DFT results

We ran r2SCAN+rVV10 on a surface O atom (bonded to Si, and to In of the adsorbate; level with the adsorbate-free surface's top heavy atom) beside the adsorbed product of the step O-H* + InMe3 → O-InMe2* + CH4 on Si0.5Ge0.5(100) surface with OH bound to the Si atom and H to the Ge atom of each dimer, on alternating sides of the row (adsorption density 0.82 nm⁻²) (remark: one random arrangement of the alloy; the product may have lower forms) and found that its bond length O-Si is 1.60 Å and its bond length O-In (to the adsorbate) is 2.08 Å.